DFT results

Within HISS, Ge<sub>Sb</sub> (next to 3 Pt) in hexagonal CuPtBa<sub>2</sub>Sb<sub>2</sub> in P-6m2, #187 (sublattice concentration 1/8) is found to have a density of states N(E) averaged over approximately E<sub>F</sub> ± 0.4 eV of 0.258 states/eV per atom.